When one impact of a neutral 6.8 eV Xe atom on bare Pt(111) (incident at 30° from the normal, on a line that passes 0.39 Å from Pt at the top and 0.99 Å from Pt 2.3 Å below the top, slab at 0 K) is calculated with r2SCAN molecular dynamics (remark: one trajectory, not a mean), the deepest penetration of the xenon projectile beneath the uppermost slab atom (negative if it stays above that atom) is -1.84 Å, the minimum projectile–Pt distance along the trajectory is 2.06 Å and the maximum recoil energy of any Pt target atom is 3.29 eV.